Calculated properties

## C<sub>7</sub>H<sub>4</sub>N<sub>4</sub>O<sub>3</sub>Zn [P2<sub>1</sub>/c, #14]
r²SCAN+rVV10 results
electron density-of-states effective mass: 3.2 m_0
effective density of states in the conduction band at 300 K: 1.4e+20 cm^-3
energy distance from the lowest conduction band to the next: 0.00 eV
m<sub>h</sub>: 11 m_0
hole density-of-states effective mass: 7.1 m_0
valence band effective density of states N<sub>v</sub> at 300 K: 4.8e+20 cm^-3

## NaInGeSe<sub>4</sub> [I-4, #82]
r²SCAN+rVV10 results
electron density-of-states effective mass: 0.29 m_0
effective density of states in the conduction band at 300 K: 3.9e+18 cm^-3
energy distance from the lowest conduction band to the next: 1.08 eV
m<sub>h</sub>: 1.6 m_0
hole density-of-states effective mass: 2.9 m_0
valence band effective density of states N<sub>v</sub> at 300 K: 1.3e+20 cm^-3

## MgZrTeO<sub>6</sub> [P-31c, #163]
r²SCAN results
electron density-of-states effective mass: 0.78 m_0
effective density of states in the conduction band at 300 K: 1.7e+19 cm^-3
energy distance from the lowest conduction band to the next: 0.05 eV
m<sub>h</sub>: 3.7 m_0
hole density-of-states effective mass: 14 m_0
valence band effective density of states N<sub>v</sub> at 300 K: 1.3e+21 cm^-3

## C<sub>24</sub>H<sub>35</sub>I<sub>2</sub>NO<sub>5</sub> [P1, #1]
r²SCAN+rVV10 results
electron density-of-states effective mass: 12 m_0
effective density of states in the conduction band at 300 K: 1e+21 cm^-3
energy distance from the lowest conduction band to the next: 0.05 eV
m<sub>h</sub>: 36 m_0
hole density-of-states effective mass: 11 m_0
valence band effective density of states N<sub>v</sub> at 300 K: 8.6e+20 cm^-3

## K2SeO4 [Pnma]
r²SCAN results
electron density-of-states effective mass: 0.59 m_0
effective density of states in the conduction band at 300 K: 1.1e+19 cm^-3
energy distance from the lowest conduction band to the next: 0.84 eV
m<sub>h</sub>: 7.7 m_0
hole density-of-states effective mass: 6.9 m_0
valence band effective density of states N<sub>v</sub> at 300 K: 4.5e+20 cm^-3

## K2CeAlSi4O12 [C2/c]
r²SCAN+U results
electron density-of-states effective mass: 12 m_0
effective density of states in the conduction band at 300 K: 1e+21 cm^-3
separation between the lowest conduction band and the next one of the same spin: 0.00 eV
energy of the opposite-spin conduction band minimum above the CBM: 0.05 eV
hole density-of-states effective mass: 14 m_0
valence band effective density of states N<sub>v</sub> at 300 K: 1.3e+21 cm^-3

## BiAlTeO6 [P-31c]
r²SCAN results
electron density-of-states effective mass: 0.51 m_0
effective density of states in the conduction band at 300 K: 9.1e+18 cm^-3
energy distance from the lowest conduction band to the next: 0.88 eV
m<sub>h</sub>: 0.68 m_0
hole density-of-states effective mass: 1.1 m_0
valence band effective density of states N<sub>v</sub> at 300 K: 2.8e+19 cm^-3

## Na2PbHf3O8 [R3m]
r²SCAN results
electron density-of-states effective mass: 3.0 m_0
effective density of states in the conduction band at 300 K: 1.3e+20 cm^-3
energy distance from the lowest conduction band to the next: 0.00 eV
m<sub>h</sub>: 1.4 m_0
hole density-of-states effective mass: 4.2 m_0
valence band effective density of states N<sub>v</sub> at 300 K: 2.1e+20 cm^-3